crystal	system	method	remark	result
clean Co(0001) surface	reaction MoO2Cl2 → MoOCl2* + O* at a full inhibitor layer of acetylacetone (enol) (bound by Hacac → C5H7O2* + ½ H2; 2.7 per nm²), less one molecule per cell,, 10 Pa gas pressure, 1.47 nm² cell	transition-state theory on optB88-vdW//r2SCAN+rVV10	not checked against measurements; from a constrained structure, not a true saddle; with estimated vibrations	log10 of the rate constant of the reaction from the adsorbed state in s⁻¹ (400 °C) 9.0
Cu2O(100) with 5.6 bridging OH per nm² (a model of copper's native oxide)	reaction [C5H7O2]* + MoCl5 → Cl* + [C5H7O2]MoCl4* at a full inhibitor layer of acetylacetone (enol) (bound by Hacac + OH* → C5H7O2* + H2O; 2.8 per nm²), less one molecule per cell,, 1.43 nm² cell, gas at 10 Pa	transition-state theory on optB88-vdW//r2SCAN+rVV10	not checked against measurements; its electronic state is in doubt; with estimated vibrations	log10 of the rate constant of the reaction from the adsorbed state in s⁻¹ (400 °C) 2.1
clean TiN(100)	reaction SiH3(nBu) → C4H11Si* + H* (by C-H scission, with the H going to the surface's N; SiH3(nBu) = butylsilane), 10 Pa gas pressure, 1.16 nm² cell	transition-state theory on rev-vdW-DF2//r2SCAN+rVV10	this method missed its lab check on sticking probabilities; with estimated vibrations	log10 of the rate constant of the reaction from the adsorbed state in s⁻¹ (250 °C) 1.9
amorphous SiO2 with 4.1 OH per nm²	reaction Mo(MeCp)(CO)2(NO) → Mo(MeCp)(CO)(NO)* + CO (Mo(MeCp)(CO)2(NO) = dicarbonyl(methylcyclopentadienyl)(nitrosyl)molybdenum), 1.45 nm² cell, gas at 10 Pa	transition-state theory on HSE06-D3(BJ)//r2SCAN+rVV10	r2SCAN+rVV10 missed its lab check on sticking probabilities; a lower path may exist; one patch of a glass that a learned potential made; the slab has a lower form; with estimated vibrations	log10 of the rate constant of the reaction from the adsorbed state in s⁻¹ (250 °C) -6.6
bare Ru(0001)	reaction [C6H17N2Si]* + HfCp(NMe2)3 → NMe2* + [C6H17N2Si]Hf(C5H5)(NMe2)2* (HfCp(NMe2)3 = (cyclopentadienyl)tris(dimethylamido)hafnium) at a full inhibitor layer of bis(dimethylamino)dimethylsilane (bound by SiMe2(NMe2)2 → SiC6H17N2* + ½ H2; 1.9 per nm²), 1.57 nm² cell, gas at 10 Pa	transition-state theory on rev-vdW-DF2//r2SCAN+rVV10	not checked against measurements; a structure isn't fully relaxed; from a constrained structure, not a true saddle; with estimated vibrations	log10 of the rate constant of the reaction from the adsorbed state in s⁻¹ (250 °C) -23.1
amorphous Si3N4 with 4.3 NH2 and 4.3 NH per nm², carrying the product of N-H* + Ru(C6H6)(chd) → N-Ru(C6H6)(chd·H)*	reaction Ru(C6H6)(chd·H)* + H2 → RuH(C6H6)* + chd·H2, 10 Pa gas pressure, 1.16 nm² cell	transition-state theory on HSE06-D3(BJ)//r2SCAN+rVV10	not checked against measurements; a lower path may exist; a spin crossing wasn't calculated; its edge-sharing tetrahedra may be unusually reactive; one patch of a glass that a learned potential made; the precursor's own reaction is doubtful; the slab has a lower form; with estimated vibrations	log10 of the rate constant of the reaction from the adsorbed state in s⁻¹ (250 °C) 6.3
pristine C54-TiSi2(001)	reaction [C4H12NSi]* + Hf(NMe2)4 → NMe2* + [C4H12NSi]Hf(NMe2)3* (Hf(NMe2)4 = tetrakis(dimethylamido)hafnium) at a full inhibitor layer of bis(dimethylamino)dimethylsilane (bound by SiMe2(NMe2)2 → SiC4H12N* + C2H6N*; 1.3 per nm²), 10 Pa gas pressure, 1.57 nm² cell	transition-state theory on rev-vdW-DF2//r2SCAN+rVV10	not checked against measurements; from a constrained structure, not a true saddle; other bonds change too; the slab has a lower form; with estimated vibrations	log10 of the rate constant of the reaction from the adsorbed state in s⁻¹ (250 °C) -27.6
amorphous TiO2 with 4.1 OH per nm²	reaction MoCl5 → MoCl4* + Cl* at a full inhibitor layer of 3-hexyne (bound by hexyne + H* → C6H11*; 2.7 per nm²), less one molecule per cell,, 1.46 nm² cell, gas at 10 Pa	transition-state theory on optB88-vdW//r2SCAN+rVV10	not checked against measurements; an unconfirmed saddle; one patch of a glass that a learned potential made; with estimated vibrations	log10 of the rate constant of the reaction from the adsorbed state in s⁻¹ (400 °C) 9.0
amorphous HfO2 surface with an OH density of 6.7 nm⁻²	reaction O-[C4H12NSi]* + MoCl5 → O-MoCl4* + [C4H12NSi]Cl at a full inhibitor layer of bis(dimethylamino)dimethylsilane (bound by SiMe2(NMe2)2 + H* → SiC4H12N* + C2H7N; 1.7 per nm²), 10 Pa gas pressure, 1.19 nm² cell	transition-state theory on optB88-vdW//r2SCAN+rVV10	not checked against measurements; an unconfirmed saddle; one patch of a glass that a learned potential made; other bonds change too; with estimated vibrations	log10 of the rate constant of the reaction from the adsorbed state in s⁻¹ (400 °C) 6.4
hydroxylated wurtzite ZnO(0001), with 5.6 bridging OH per nm²	reaction aniline → NHPh* + H* (by N-H scission), 1.08 nm² cell, gas at 10 Pa	transition-state theory on ωB97M-V//r2SCAN+rVV10	r2SCAN+rVV10 missed its lab check on sticking probabilities; includes a rearrangement of the surface; the polar slab has an unscreened field	log10 of the rate constant of the reaction from the adsorbed state in s⁻¹ (250 °C) 9.1
bare Cu(111)	reaction MoCl5 → MoCl5* (between the inhibitors) at a full inhibitor layer of acetic acid (bound by AcOH → C2H3O2* + ½ H2; 6.7 per nm²), less one molecule per cell,, 1.48 nm² cell, gas at 10 Pa	transition-state theory on optB88-vdW//r2SCAN+rVV10	not checked against measurements; from a constrained structure, not a true saddle; the adsorbed precursor is ionized, so this holds only at about one per cell; the inhibitors move aside, over an unknown barrier; the top may be a constrained point on the way into the layer; with estimated vibrations	log10 of the rate constant of the reaction from the adsorbed state in s⁻¹ (400 °C) 7.3
hydroxylated m-ZrO2(-111) with 4.5 bridging OH/nm²	reaction C6H11* + H2 → C6H12 + H* at a full inhibitor layer of 3-hexyne (bound by hexyne + H* → C6H11*; 3.0 per nm²), 10 Pa gas pressure, 1.33 nm² cell	transition-state theory on HSE06-D3(BJ)//r2SCAN+rVV10	r2SCAN+rVV10 missed its lab check on layers' densities and losses; the adsorbed and transition states count from slightly different forms of the surface; the reference surface relaxed to a lower form; with estimated vibrations	log10 of the rate constant of the reaction from the adsorbed state in s⁻¹ (250 °C) -14.5
clean Mo(110) surface	reaction [C4H9S]* + Mo(C6H6)2 → [C4H9S]Mo(C6H6)* + C6H6 at a full inhibitor layer of butanethiol (bound by BuSH → C4H9S* + ½ H2; 5.9 per nm²), less one molecule per cell,, 10 Pa gas pressure, 1.54 nm² cell	transition-state theory on optB88-vdW//r2SCAN+rVV10	not checked against measurements; from a constrained structure, not a true saddle; its electronic state is in doubt; with estimated vibrations	log10 of the rate constant of the reaction from the adsorbed state in s⁻¹ (250 °C) -37.4
Si(100)-(2×1), with one H on each dimer atom	reaction Si-H* + Hf(NMe2)4 → Si-NMe2* + HfH(NMe2)3 (Hf(NMe2)4 = tetrakis(dimethylamido)hafnium) at a full inhibitor layer of butylphosphonic acid (bound by BuPO3H2 + H* → PC4H10O3* + H2; 5.1 per nm²), 1.18 nm² cell, gas at 10 Pa	transition-state theory on HSE06-D3(BJ)//r2SCAN+rVV10	not checked against measurements; a surface atom is drawn up, over an unknown barrier; from a constrained structure, not a true saddle; other bonds change too; with estimated vibrations	log10 of the rate constant of the reaction from the adsorbed state in s⁻¹ (250 °C) -51.1
a-MoO3 with 4.1 OH/nm² (Mo native oxide model)	reaction BuSH → SBu* + H* (by S-H scission; BuSH = butanethiol), 10 Pa gas pressure, 1.46 nm² cell	transition-state theory on optB88-vdW//r2SCAN+rVV10	r2SCAN+rVV10 missed its lab check on sticking probabilities; an upper limit; from a constrained structure, not a true saddle; one patch of a glass that a learned potential made; with estimated vibrations	log10 of the rate constant of the reaction from the adsorbed state in s⁻¹ (250 °C) 0.9
amorphous WO3 with 4.1 OH/nm² (model of the native oxide on W)	reaction O-[C3H9Si]* + MoO2Cl2 → O-MoOCl2(O[C3H9Si])* at a full inhibitor layer of (dimethylamino)trimethylsilane (bound by SiMe3(NMe2) + H* → SiC3H9* + C2H7N; 2.7 per nm²), less one molecule per cell,, 10 Pa gas pressure, 1.46 nm² cell	transition-state theory on rev-vdW-DF2//r2SCAN+rVV10	not checked against measurements; one patch of a glass that a learned potential made; with estimated vibrations	log10 of the rate constant of the reaction from the adsorbed state in s⁻¹ (400 °C) 0.7
bare W(110)	reaction [C6H5N]H* + Mo(NMe2)4 → [C6H5N]Mo(NMe2)3* + HNMe2 (Mo(NMe2)4 = tetrakis(dimethylamido)molybdenum) at a full inhibitor layer of aniline (bound by aniline → C6H6N* + ½ H2; 2.0 per nm²), 1.48 nm² cell, gas at 10 Pa	transition-state theory on optB88-vdW//r2SCAN+rVV10	not checked against measurements; with estimated vibrations	log10 of the rate constant of the reaction from the adsorbed state in s⁻¹ (250 °C) -1.1
amorphous Al2O3 surface with an OH density of 7.2 nm⁻²	reaction MoOF4 → MoOF3* + F* at a full inhibitor layer of acetylacetone (enol) (bound by Hacac + OH* → C5H7O2* + H2O; 3.6 per nm²), less one molecule per cell,, 10 Pa gas pressure, 1.11 nm² cell	transition-state theory on rev-vdW-DF2//r2SCAN+rVV10	not checked against measurements; from a constrained structure, not a true saddle; one patch of a glass that a learned potential made; the slab has a lower form; the true top may be higher; with estimated vibrations	log10 of the rate constant of the reaction from the adsorbed state in s⁻¹ (400 °C) 11.0
bare NiSi(010) surface, indexed in Pnma with b as the shortest axis	reaction HfCl4 → HfCl3* + Cl* at a full inhibitor layer of butanethiol (bound by BuSH → C4H9S* + H*; 4.4 per nm²), less one molecule per cell,, 10 Pa gas pressure, 1.13 nm² cell	transition-state theory on rev-vdW-DF2//r2SCAN+rVV10	not checked against measurements; a higher saddle may lie on the way; other bonds change too; the reference layer relaxed to a lower form; the slab has a lower form; with estimated vibrations	log10 of the rate constant of the reaction from the adsorbed state in s⁻¹ (250 °C) 4.3
amorphous InGaZnO4 surface with an OH density of 6.9 nm⁻²	reaction MoO2Cl2 → MoO2Cl* + Cl* at a full inhibitor layer of butanethiol (bound by BuSH + OH* → C4H9S* + H2O; 5.2 per nm²), 10 Pa gas pressure, 1.16 nm² cell	transition-state theory on rev-vdW-DF2//r2SCAN+rVV10	not checked against measurements; an unconfirmed saddle; one patch of a glass that a learned potential made; the slab has a lower form; with estimated vibrations	log10 of the rate constant of the reaction from the adsorbed state in s⁻¹ (400 °C) 6.3
w-CoO(0001) with a bridging OH density of 5.7 × 10¹⁴ cm⁻² (Co native oxide model)	reaction [C2H3O2]* + MoCl5 → Cl* + [C2H3O2]MoCl4* at a full inhibitor layer of acetic acid (bound by AcOH + OH* → C2H3O2* + H2O; 5.7 per nm²), less one molecule per cell,, 10 Pa gas pressure, 1.40 nm² cell	transition-state theory on optB88-vdW//r2SCAN+rVV10	not checked against measurements; from a constrained structure, not a true saddle; its electronic state is in doubt; this method nearly closes the oxide's gap; with estimated vibrations	log10 of the rate constant of the reaction from the adsorbed state in s⁻¹ (400 °C) 6.5